Computed values

PBEsol run on aluminium sulfide (Al2S3) (R-3c), neutral vacancy on the sulfur sublattice (V_S), supercell size: 40 atoms, chemical potential limit: S-rich finished: defect formation energy = 3.86 eV
PBE run on ζ-niobium(V) oxide, neutral vacancy on the oxygen sublattice (V_O) (next to 3 Nb), supercell size: 28 atoms, chemical potential limit: O-rich finished: defect formation energy = 5.66 eV